DFT results

r2SCAN+rVV10 predicts that one V atom on substrate-free graphene with a hexagonal six-atom vacancy whose 6 undercoordinated edge atoms are exchanged for N (in its adsorbed configuration) (remark: this method missed its lab check) has a distance from the sheet's mid-plane of 0.00 Å.
r2SCAN+rVV10 gives one Mg atom on free-standing graphene with a 555-777 divacancy (at the highest point of the minimum-energy path through the sheet) a distance from the sheet's mid-plane of 0.00 Å, a Bader charge of Mg of 1.68 e, a Hirshfeld moment of Mg of 0.00 μB, a net spin moment of 0 μB, a shortest Mg-C distance of 1.79 Å and a deformation energy of the sheet of 2.83 eV.
r2SCAN+rVV10 predicts that single Ti adatom on freestanding single-layer h-BN with an B-centred tetravacancy (central B and its three neighbours removed) (at the highest point of the minimum-energy path through the sheet) (remark: the top is a crossing of two electronic states) has a distance from the sheet's mid-plane of 0.29 Å, a Bader charge of Ti of 1.22 e, a Hirshfeld moment of Ti of 1.68 μB, a net spin moment of 0 μB, a shortest Ti-B distance of 2.34 Å and a deformation energy of the sheet of 0.12 eV.
r2SCAN+rVV10 predicts that one Sb atom on free-standing graphene with a four-atom vacancy (one C plus its three nearest neighbours removed) whose 6 rim atoms each carry one H (in its adsorbed configuration) (remark: this method missed its lab check) has a distance from the sheet's mid-plane of 1.58 Å.
r2SCAN+rVV10 gives a single Xe atom on freestanding graphene with one N-substituted nanopore (six-carbon ring removed, all 6 rim C atoms replaced) (physisorbed configuration) a distance from the sheet's mid-plane of 2.42 Å, a lateral distance from the defect's centre of 0.00 Å, a Bader charge of Xe of 0.01 e, a shortest distance from the guest Xe to the sheet's N of 3.73 Å, a largest displacement of an atom of the sheet of 0.01 Å and a net spin moment of 0.00 μB.
r2SCAN+rVV10 gives one Mn atom on free-standing graphene with a Stone-Wales defect (where it lands) (remark: this method missed its lab check) a distance from the sheet's mid-plane of 2.02 Å.
r2SCAN+rVV10 predicts that one Re atom on free-standing pristine monolayer 1H-WSe2 (where it lands) (remark: this method missed its lab check) has a distance from the sheet's mid-plane of 2.49 Å.
r2SCAN+rVV10 gives lone rhenium adatom on suspended monolayer 1H-MoS2 with a molybdenum monovacancy (in its adsorbed configuration) (remark: this method missed its lab check) a distance from the sheet's mid-plane of 0.00 Å.
r2SCAN+rVV10 predicts that one Pt atom on free-standing monolayer h-BN with a single B vacancy (where it lands) (remark: this method missed its lab check) has a distance from the sheet's mid-plane of 1.28 Å.
r2SCAN+rVV10 predicts that one Rh atom on suspended graphene with a C mono-vacancy under 6% tensile biaxial strain (at the highest point of the minimum-energy path through the sheet) has a distance from the sheet's mid-plane of 0.00 Å, a Bader charge of Rh of 0.37 e, a shortest Rh-C distance of 1.84 Å and a deformation energy of the sheet of 0.27 eV.
r2SCAN+rVV10 predicts that one Mo atom on free-standing monolayer 1H-MoS2 with a 21.8° tilt boundary of pentagons and heptagons, with Mo-Mo bonds (in its adsorbed configuration) (remark: this method missed its lab check) has a distance from the sheet's mid-plane of 1.51 Å.
r2SCAN+rVV10 gives one rhenium atom on an unsupported, defect-free monolayer of 1T-ZrS2 (at the highest point of the minimum-energy path through the sheet) a distance from the sheet's mid-plane of 0.26 Å, a Bader charge of Re of 0.25 e, a Hirshfeld moment of Re of 0.60 μB, a net spin moment of 1 μB, a shortest Re-S distance of 2.36 Å and a shortest Re-Zr distance of 2.51 Å.
r2SCAN+rVV10 predicts that one Re adatom on free-standing graphene with a ring vacancy, i.e. six atoms of one hexagon missing (in its adsorbed configuration) (remark: this method missed its lab check) has a distance from the sheet's mid-plane of 0.00 Å.
r2SCAN+rVV10 predicts that single K adatom on a free-standing pristine 1H-WS2 monolayer (at the highest point of the minimum-energy path through the sheet) has a distance from the sheet's mid-plane of 0.00 Å, a Bader charge of K of 0.57 e, a Hirshfeld moment of K of 0.05 μB, a net spin moment of 1 μB, a shortest K-W distance of 2.26 Å and a shortest K-S distance of 2.54 Å.
r2SCAN+rVV10 gives single Ir atom on unsupported graphene with a six-carbon hole (one ring) functionalized with F, one per rim atom on all 6 rim atoms (in its adsorbed configuration) (remark: this method missed its lab check) a distance from the sheet's mid-plane of 1.84 Å.
r2SCAN+rVV10 gives one Hf atom on suspended graphene bearing a triple-vacancy defect (in its adsorbed configuration) (remark: this method missed its lab check) a distance from the sheet's mid-plane of 0.31 Å.